Computed values

Crystal  Symmetry  Case  Theory  Result
Ir (iridium)  Fm-3m, no. 225  Rh on Ir's site at the 1/2⟨110⟩ edge dislocation, b = 1/2⟨110⟩, ξ ∥ ⟨112⟩, (111) glide plane, defect repeated periodically every 9.4 Å along the line  DFT (PBEsol)  distance from Rh to its nearest atom (at the core) 2.56 Å; Löwdin charge of Rh (at the core) 0.13 e; distance of its best site from the core's centre 1.8 Å; excess Voronoi volume of its best site in the clean core -1.8 %
Au (gold)  Fm-3m, no. 225  Rh on Au's site at the 1/2⟨110⟩ 60° dislocation, b = 1/2⟨110⟩, ξ ∥ ⟨110⟩, (111) glide plane, defect repeated periodically every 8.7 Å along the line  DFT (PBEsol)  distance from Rh to its nearest atom (in the bulk) 2.85 Å; Löwdin charge of Rh (in the bulk) -0.20 e